First-principles data

Compound	Space group	Case	Functional	Result
CsK2OCl	P4/mbm	-	DFT (PBEsol)	theoretical density 2.997 g/cm³; mean nearest-neighbour distance 2.820 Å; lattice parameter a 7.116 Å; lattice constant c 5.745 Å; mean distance between the cesium site and the 2 closest atoms 2.872 Å
ordered PbSi0.25Ge0.75	P3m1	on the lattice of Sn4SiGe3	r2SCAN meta-GGA	softest optical mode frequency at q = 0 (negative if unstable) 16.35 1/cm